First-principles data

compound, system, method, remark, result
gaseous GeCl2(NEtMe), name: dichloro(ethylmethylamido)germanium, ωB97M-V//ωB97X-D3(BJ), spin-contaminated, N(2p) character of the hole left by vertical ionisation 50 %; Cl(3p) character of the hole left by vertical ionisation 12 %; Ge(4s) character of the hole left by vertical ionisation 12 %; Ge(4p) character of the hole left by vertical ionisation 10 %; H(1s) character of the hole left by vertical ionisation 8 %; C(2p) character of the hole left by vertical ionisation 4 %
gaseous P(NEt2)2(OH), name: bis(diethylamino)(hydroxy)phosphine, ωB97M-V//ωB97X-D3(BJ), -, N(2p) character of the hole left by vertical ionisation 53 %; P(3p) character of the hole left by vertical ionisation 17 %; C(2p) character of the hole left by vertical ionisation 9 %; P(3s) character of the hole left by vertical ionisation 8 %; H(1s) character of the hole left by vertical ionisation 5 %; √⟨r²⟩ of the orbital emptied upon vertical ionization 1.9 Å